Simulation summary

Task: estimate the r2SCAN meta-GGA result for BaAu₂Al (space group P6₃/mmc, no. 194).
Answer: absolute value of the nuclear quadrupole coupling constant of gold 354 MHz and highest Au NQR frequency 177 MHz

Task: estimate the r2SCAN meta-GGA result for RuAuZn (space group P4/nmm).
Answer: absolute value of the nuclear quadrupole coupling constant of gold 115 MHz and highest Au NQR frequency 57.6 MHz

Q: What does r2SCAN meta-GGA give for Na₂HgGeO₄ (space group Pmn2₁, no. 31)?
A: The absolute value of the nuclear quadrupole coupling constant of mercury is 94.7 MHz and the highest Hg NQR frequency is 52.2 MHz.

Task: estimate the r2SCAN meta-GGA result for Ca2Rh3IrGe4 (space group P-4m2).
Answer: absolute value of the nuclear quadrupole coupling constant of iridium 78.4 MHz and highest Ir NQR frequency 39.2 MHz

Q: What does r²SCAN+U give for Co₂IrO₆ (space group P4₂/mnm, no. 136)?
A: The absolute value of the nuclear quadrupole coupling constant of iridium is 795 MHz and the highest Ir NQR frequency is 405 MHz.

Q: What does r2SCAN meta-GGA give for CsHgIrF6 (space group P312)?
A: The absolute value of the nuclear quadrupole coupling constant of mercury is 172 MHz, the highest Hg NQR frequency is 85.8 MHz, the electric field gradient Vzz at Ir is -4.56 ×10²¹ V/m², the η of the EFG at Ir is 0.00, the absolute value of the nuclear quadrupole coupling constant of iridium is 90.1 MHz and the highest Ir NQR frequency is 45.0 MHz.